* Sc3In3Al2N8 [P2/m], uniaxial strain ∥ [010]: -3%: DFT-PBEsol average volume per atom 10.8 A^3/atom
* In2SnSTe2 [P3m1]: optB88-vdW average DOS within approximately ±0.2 eV of the Fermi level 0.298 states/eV per atom
* AgF2H [P63/mmc]: DFT-HSE06 computed direct band gap 3.596 eV
* Nb2MoS5Se [Cm]: r²SCAN+D3(BJ) average of the 6 shortest interatomic distances from the Nb site 2.471 angstrom
* Ba3Bi4O9 [R32]: MACE-MPA-0 (machine-learned potential) Voigt–Reuss–Hill shear modulus 17.29 GPa, Hill-averaged Young's modulus 43.22 GPa, Poisson's ratio ν_H in the Hill approximation 0.250, longitudinal wave velocity of the polycrystalline aggregate 2.769 km s⁻¹, isotropic aggregate V_S 1.599 km s⁻¹, Debye temperature from elastic constants 190.5 K
* Ga3AlN4 [R3m], +1.6% strain along [11-20], no Poisson relaxation: DFT-HSE06 (remark: without LO-TO splitting) ω_max(Γ) 785 cm⁻¹
* La4PAsSb2 [P2/m]: DFT-HSE06 average volume per atom 31.6 A^3/atom
* W2PtPd3 [Pmm2]: HISS average volume per atom 14.7 A^3/atom
* Ga2AlPAs2 [I-4m2], at p = 1 GPa: B3PW91 computed bandgap energy 2.52 eV
* BaCaPt2N2 [P-4m2]: HISS average DOS within approximately ±0.2 eV of the Fermi level 0.232 states/eV per atom
* ScSnIO6 [P312]: MACE-MPA-0 (machine-learned potential) (remark: without LO-TO splitting) ω_max(Γ) 613 cm⁻¹
* Ti3Ir2ZnGaAl2 [Amm2]: DFT-HSE06 formation energy -0.71 eV atom⁻¹